formula	case	theory	remark	s-electron gain inside the atomic sphere vs. the same atom with no defect
amorphous form of InGaZnO4	Ga atom (with a share of the trapped electrons; neighbours O at 1.86, 1.90 and 1.94 Å; nearest metal Ga at 2.46 Å; 5.19 Å from the defect) at an O vacancy holding one H (charge -1; as H on metal; the missing O was bonded to 2 In and 2 Zn; nearest metals In at 2.0 Å, Zn at 2.0 Å, In at 2.5 Å, Zn at 2.8 Å and Ga at 3.6 Å)	r2SCAN	a learned potential made the glass; it may ionize in a larger cell; metals trap two of the electrons, and in HSE06 such forms are almost never as stable as charge +1	0.08